Calculated properties

Calculations on interstitial H in amorphous SnO2 with DD-PBE0 + transition-state theory with r²SCAN prefactors (remark: a learned potential made the glass; the activation energy is too high, to judge by measurements on In-Ga-Zn oxides) yield a standard deviation over samples of the activation energy of the defect's diffusivity at charge +1, 100 to 400 °C of 0.19 eV. With CCSD(T)//ωB97X-D3(BJ), we obtain for the gas-phase protolysis Ga(C2H5)2(OH) + H2O → Ga(C2H5)(OH)2 + C2H6 a ΔH of reaction at 298 K of -80.1 kJ mol⁻¹. Calculations on the reaction Zr-O + NH3 → Zr-NH2 + H-O of one molecule with one Zr-O bond in amorphous-phase Zr₂Al₂O₇ (for one 2.17 Å bond chosen as representative, with 8 O around the Zr under attack and 1 Al plus 2 Zr around the leaving O, at 97° and 112° to the bond) with r²SCAN+rVV10 (remark: a learned potential made the glass) yield a computed Eg (Γ point, unreacted cell without the molecule) of 4.17 eV and a computed Γ–Γ gap of the periodic cell at the reactant-complex geometry of 3.90 eV. With DFT-r2SCAN, we obtain for an In atom (bonded to 6 O; to 5 O without the defect; 2.47 Å from the defect) at interstitial H (charge -1; as a hydroxyl; nearest metals In at 2.5 Å, In at 2.5 Å, In at 2.6 Å, In at 2.9 Å and In at 2.9 Å) in amorphous In-Zn oxide (In:Zn = 5:1) (remark: not checked against measurements; a learned potential made the glass; the structure isn't a minimum in HSE06; it may ionize in a larger cell; metals trap two of the electrons, and in HSE06 such forms are almost never as stable as charge +1; includes a lasting rearrangement of the glass; without the cell's charged background, about 0.2 eV higher per unit of positive charge; with the core hole its sign may differ) an In 1s BE shift (initial state only) vs. mean In BE of the defect-free film of 0.32 eV and a defect-induced initial-state shift in the In 1s binding energy of the same atom of 0.13 eV. With rev-vdW-DF2, we obtain for the reaction CO* → C* + O* on Si-terminated NbSi2(10-12) precovered with 11.7 O per nm² (1.53 nm² cell) (remark: this method missed its lab check on clean surfaces' barriers; the surface itself rearranges; the layer has a lower arrangement that the search missed; may include a further rebuilding of the surface) a reverse activation energy relative to the separately adsorbed products of 1.19 eV. Calculations on a Ru substitutional on Al in tetragonal ordered In₀.₅Al₀.₅P (P4̄m2) with DFT-HSE06 yield a distance between Ru and its nearest neighbor P in the -2 charge state of 2.35 Å and a displacement of Ru from the lattice site in charge state -2 of 0.00 Å. Calculations on a defect pair of a Si substitutional on Hf and a vacancy on the O sublattice in ferroelectric orthorhombic hafnia (charge +1, spin 1/2, on the O site with 4 Hf at a mean 2.18 Å, about C1 symmetry, nucleus: Hf with 6 O at 2.02 to 2.26 Å, with the most spin) with r²SCAN on HSE06 geometries (remark: the electron may be partly the host's own) yield a site spin magnetisation (Voronoi-cell integration) of 0.297 electrons. Calculations on an ordered monolayer of the carboxylic acid C11H5F17O2 (R-COOH → RCOO* + ½ H2, R = 1H,1H,2H,2H-perfluorodecyl) on pristine Ir(111) (coverage 2.24 molecules nm⁻², 1 per surface cell) with optB88-vdW on rev-vdW-DF2 geometries (remark: not checked against measurements; a thicker slab probably binds a little more strongly) yield an energy change per molecule on reaction of the gas with the uncoated surface (negative if energy is released) of -1.73 eV.